## trigonal WSeS (No. 164), temperature: 300
Boltzmann equation in r²SCAN+rVV10 results
κL,max/κL,min (r2SCAN+vdW, 300 K): 97.7
average frequency-normalised phonon broadening at 300 K from r2SCAN including dispersion interactions: 0.2 %
Wigner coherence term as a fraction of the total lattice thermal conductivity at 300 K (r2SCAN, Boltzmann transport): 0.05 %

## rhombohedral HfAs2S2 (No. 166)
Boltzmann equation in r²SCAN+rVV10 results
remark: without scattering by electrons
κL,max/κL,min (r2SCAN+vdW, 300 K): 40.2
lowest principal lattice thermal conductivity at 300 K from the phonon Boltzmann equation with r2SCAN force constants: 0.62 W/(m·K)
mean κ_lat at T = 300 K obtained by solving the phonon Boltzmann equation with r2SCAN force constants: 16.89 W/(m·K)

## NiPSe3 (C2/m)
Boltzmann equation in r²SCAN+rVV10 results
remark: without scattering by spins
κL,max/κL,min (r2SCAN+vdW, 300 K): 7.3
lowest principal lattice thermal conductivity at 300 K from the phonon Boltzmann equation with r2SCAN force constants: 1.53 W/(m·K)
mean κ_lat at T = 300 K obtained by solving the phonon Boltzmann equation with r2SCAN force constants: 7.70 W/(m·K)